homogeneous gas reaction Ga(C₂H₅)₃ + CH₃ → Ga(C₂H₄)(C₂H₅)₂ + CH₄ (abstraction route)
functional: PW6B95-D3(BJ)//ωB97X-D3(BJ)
ΔHr(T = 298 K): -77.2 kJ/mol

AlH(CH₃)₂ + CH₃CH₂OH → AlH(CH₃CH₂O)(CH₃) + CH₄ (gas-phase protonolysis)
functional: ωB97M-V//ωB97X-D3(BJ)
ΔHr(T = 298 K): -145.4 kJ/mol
reaction free energy ΔG at 100 °C and 1 bar: -134.5 kJ/mol
reaction free energy ΔG at 200 °C and 1 bar: -131.0 kJ/mol
reaction free energy ΔG at 300 °C and 1 bar: -127.4 kJ/mol
reaction free energy ΔG at 400 °C and 1 bar: -123.6 kJ/mol

oxygen atom transfer between CuI and N₂O to give CuOI and N₂ in the gas phase
functional: CCSD(T)//ωB97X-D3(BJ)
remark: the same calculation in ωB97M-V missed its lab check on transition metals' reaction enthalpies; a large T1 diagnostic
ΔHr(T = 298 K): -28.6 kJ/mol

the gas-phase ligand exchange HfH2I2 + BH3 → HfH3I + BH2I
functional: PW6B95-D3(BJ)//ωB97X-D3(BJ)
remark: not checked against measurements
ΔHr(T = 298 K): 128.8 kJ/mol